| Formula | System | Theory | Average DOS within approximately ±0.4 eV of the Fermi level [states/eV per atom] |
|---|---|---|---|
| rutile-type O<sub>2</sub>Ru | Bi<sub>Ru</sub> defect, 25% Bi substitution | revTPSS | 0.622 |